H-covered InN(0001), reaction AlCH3(g) + H* → AlH(CH3)* (insertion in a surface bond) at a surface In atom, H on three top atoms in four, 1.30 nm² cell | r2SCAN+rVV10 (remark: a carrier lies partly on the slab's underside) | Bader charge of the reacting In atom at the transition state 0.89 e | Bader charge of the reacting H atom at the transition state -0.70 e | Bader charge of the reacting Al atom at the transition state 2.25 e